Computed values

α-cristobalite SiO2(101) with 4.9 single silanols per nm², loss peak (mostly the O-H stretch of OH bonded to Si; the higher in wavenumber of 2 such) in the infrared difference spectrum (after less before, reacting groups only, field normal to the surface, 20 cm-1 line width) of the step O-SiH2I* + H2O → O-SiH2(OH)* + HI (earlier: SiH2I2 binds at O-H and loses I as HI), 1.6 nm² cell
functional: r2SCAN+rVV10
remark: such values missed their lab check in r2SCAN+rVV10; the product may have lower forms
harmonic wavenumber: 3838 cm-1

gaseous NiOBr⁺, triplet, rearranged, cation of: bromooxonickel
functional: ωB97X-D3(BJ)
harmonic wavenumber (mode 1 of 3 in ascending order): 86 cm-1
harmonic wavenumber (mode 2 of 3 in ascending order): 392 cm-1
harmonic wavenumber (mode 3 of 3 in ascending order): 660 cm-1